DFT results

r²SCAN run on MnAl2 in C2/c finished: C44 = 44.5 GPa, C55 = 73.2 GPa, C66 = 78.2 GPa, C15 = 10.3 GPa, C25 = -15.7 GPa, C35 = -11.4 GPa